Calculated properties

Formula & Space group & Case & Method & a-axis length [Å] & Length of lattice vector c [Å] & Crystallographic density D$_{x}$ [g/cm^3] & Average distance from each atom to its closest neighbor [Å] & min. Cu–1NN distance [Å] & Longest Cu–X distance (X = first-shell neighbor) [Å] & measured \\
\hline
Zn2Cu & P4/nmm & -2.4% biaxial strain in the (001) plane & r2SCAN & 2.742 & 10.46 & 8.205 & 2.574 & 2.496 & 2.742 & unstrained Zn2Cu (danbaite, cubic): density = 7.36 g/cm³ (calculated from cell, X-ray) \\